Calculated properties

Task: estimate the r2SCAN+rVV10 result for Mo₃Te₄Se₂ [P3m1].
Answer: mean Bader basin volume (Mo) 15.4 Å³, mean Bader basin volume (Te) 30.2 Å³ and mean Bader basin volume (Se) 27.4 Å³

Q: What does r2SCAN+rVV10 shifted to the HSE06 gap give for Cs₂PaI₅Br [I4mm]?
A: The onset of direct absorption at 1 per μm is 4.24 eV, the calculated onset above band gap is 1.00 eV, the onset of direct absorption at 10 per μm is 5.25 eV, the direct absorption at 589 nm is 0.00 per μm and the efficiency of an ideal solar cell 0.5 μm thick by direct absorption is 0.1 %.

Task: estimate the r2SCAN+rVV10 result for C₁₉H₁₄Cl₂O₃ [P2₁].
Answer: electron density of states mass 7.3 m_e, effective density of conduction states at 300 K 4.9e+20 per cm³, distance to the next conduction band 0.00 eV, hole density of states mass 16 m_e, effective density of valence states at 300 K 1.7e+21 per cm³ and distance to the next valence band 0.00 eV

Task: estimate the DFT-r2SCAN result for K₄ThO₄ [C2/m].
Answer: electron density of states mass 0.78 m_e, effective density of conduction states at 300 K 1.7e+19 per cm³, distance to the next conduction band 2.82 eV, hole mass 7.0 m_e, hole density of states mass 7.2 m_e and effective density of valence states at 300 K 4.9e+20 per cm³

Task: estimate the r2SCAN+rVV10 result for Sr₄As [Pm3̄m].
Answer: mean Bader basin volume (Sr) 45.7 Å³ and mean Bader basin volume (As) 52.1 Å³

Task: estimate the DFT-HSE06 result for Ba₂HfTcO₆ [Fm3̄m].
Answer: calculated band gap 2.29 eV

Q: What does DFT-r2SCAN give for BaCaGa₂Al₂ [P3̄m1]?
A: The shear modulus is 31.3 GPa, the Young's modulus is 75.6 GPa, the Poisson ratio is 0.21, the density is 3.86 g/cm³, the hydrostatic bulk modulus is 40.2 GPa and the universal anisotropy index is 0.68.

Task: estimate the r2SCAN+rVV10 result for Tl₂Ag₂Se₃S [C2].
Answer: interband ε2 (3 eV) 4.7 and interband ε2 (5 eV) 6.3

Q: What does r2SCAN+U give for Y₂AlCrO₆ [P2₁/c]?
A: The mean Bader basin volume (Y) is 11.8 Å³, the mean Bader basin volume (Al) is 3.1 Å³, the mean Bader basin volume (Cr) is 7.4 Å³ and the mean Bader basin volume (O) is 11.9 Å³.

Q: What does DFT-r2SCAN give for AgSc(CO₃)₂ [C2/c]?
A: The hydrostatic bulk modulus is 69.2 GPa.

Q: What does DFT-r2SCAN give for Mg₂Rh₅InSi₂ [P4/mbm]?
A: The mean Bader basin volume (Mg) is 5.8 Å³, the mean Bader basin volume (Rh) is 20.9 Å³, the mean Bader basin volume (In) is 16.0 Å³ and the mean Bader basin volume (Si) is 10.3 Å³.

Task: estimate the DFT-HSE06 result for PdMo₆Te₆ [C2].
Answer: calculated band gap with spin-orbit coupling 0.00 eV

Task: estimate the DFT-r2SCAN result for Sc₂ZnP [Amm2].
Answer: unscreened plasma energy of free electrons 3.37 eV, least unscreened plasma energy over polarisations 2.55 eV, lowest plasmon 16.01 eV, sunlight absorbed by an opaque piece 54 %, daylight through a 10 nm film 42 % and width of hyperbolic range 0.00 eV

Task: estimate the DFT-r2SCAN result for BaFeNiP₂ [I4̄m2].
Answer: bulk modulus 76 GPa

Q: What does DFT-r2SCAN give for TiPd₅Al [P4/mmm]?
A: The bulk modulus is 169 GPa.

Q: What does DFT-r2SCAN give for PdPtCuAg [R3m]?
A: The volume is 14.8 Å³ per atom.